Simulation summary

We ran r²SCAN+U on LTO lanthanum cuprate and found that its energy lowering from the most stable collinear to a spiral spin structure is 0.0 meV per magnetic atom, its deviation from collinearity of the nearest mutually rotated spins in the spin spiral is 0.00 deg and its magnitude of the spin-spiral wave vector q is 0 ° per nm.
When VMnRu2 in Fm-3m, #225 is calculated with DFT-r2SCAN, the heat of formation is -0.3 eV per atom.
When TlMg2OsO6 in P1, #1 is calculated with DFT-HSE06, the heat of formation is -1.6 eV per atom.
We ran DFT-r2SCAN on ScAg2Sn in Cmcm and found that its heat of formation is -0.3 eV per atom.